Computed values

At the optB86b-vdW level, InB4PSb2As2 in P1 (remark: doubtful: it includes the strain energy of another functional's geometry) shows an energy of mixing from InB4PSb4 and InB4PAs4 in the I-4 structure of 23.73 meV/atom.